{"compound": "Cr3Si-type Ti₃Pt", "system": "molybdenum atom occupying a platinum lattice site, 1 in 8", "method": "PBEsol", "ΔE_sub [eV]": 2.91}
{"compound": "Sc₄InAlN₆", "space_group": "#25", "system": "carbon atom occupying a nitrogen lattice site (site 1 of 6), 1 in 24", "method": "PBEsol", "ΔE_sub [eV]": 3.83}
{"compound": "Rb4KNaSb2", "space_group": "P-6m2", "system": "As substituting for Sb (next to 3 K and 8 Rb), 1 in 8", "method": "MACE-MPA-0 (machine-learned potential)", "ΔE_sub [eV]": 0.33}
{"compound": "ZrCu₂Zn₁₀", "space_group": "#2", "system": "cadmium atom occupying a zinc lattice site (10-fold site), 1 in 20", "method": "HSE06", "ΔE_sub [eV]": 0.68}
{"compound": "Sc₂C", "space_group": "#164", "system": "niobium atom occupying a scandium lattice site, 1 in 18", "method": "PBEsol", "ΔE_sub [eV]": 0.15}
{"compound": "NbVO₅", "space_group": "#62", "system": "phosphorus atom occupying an oxygen lattice site (site 4 of 4), 1 in 20", "method": "PBEsol", "ΔE_sub [eV]": 5.58}
{"compound": "MgRh₆Si₄", "space_group": "#187", "system": "arsenic atom occupying a silicon lattice site (9-fold site), 1 in 12", "method": "PET-OMAD-S (machine-learned potential)", "ΔE_sub [eV]": 1.23}
{"compound": "In2Ge2O7", "space_group": "Fd-3m", "system": "P substituting for In, 1 in 8", "method": "HSE06", "remark": "doubtful: it includes the strain energy of another functional's geometry", "ΔE_sub [eV]": 2.08}
{"compound": "CaRu₂Ga₃", "space_group": "#63", "system": "palladium atom occupying a ruthenium lattice site, 1 in 8", "method": "r2SCAN", "ΔE_sub [eV]": -0.87}
{"compound": "Sr₂AgAuO₄", "space_group": "#12", "system": "sodium atom occupying a strontium lattice site, 1 in 6", "method": "PBEsol", "ΔE_sub [eV]": 3.88}
{"compound": "Si₂Te₂I", "space_group": "#2", "system": "germanium atom occupying a silicon lattice site (next to 1 Si and 3 Te), 1 in 12", "method": "rVV10", "ΔE_sub [eV]": 0.11}
{"compound": "Cd₇ZnSe₅Te₃", "space_group": "#6", "system": "chlorine atom occupying a selenium lattice site (site 2 of 5), 1 in 10", "method": "LDA", "remark": "doubtful: it includes the strain energy of another functional's geometry", "ΔE_sub [eV]": 0.26}
{"compound": "C15 LaAl₂", "system": "cadmium atom occupying an aluminum lattice site, 1 in 32", "method": "r2SCAN-L", "remark": "doubtful: it includes the strain energy of another functional's geometry", "ΔE_sub [eV]": 0.44}
{"compound": "alpha-Li₂O", "system": "antimony atom occupying a lithium lattice site, 1 in 16", "method": "r2SCAN+rVV10", "ΔE_sub [eV]": 6.29}
{"compound": "Ti₅Mo₅Ge₃Si₃", "space_group": "#8", "system": "manganese atom occupying a titanium lattice site (next to 2 Ge, 2 Mo, 3 Si and 4 Ti), 1 in 10", "method": "PBEsol", "ΔE_sub [eV]": 1.58}
{"compound": "Cu₂ZnSnSSe₃", "space_group": "#1", "system": "bromine atom occupying a sulfur lattice site, 1 in 4", "method": "PBEsol", "remark": "doubtful", "ΔE_sub [eV]": 0.55}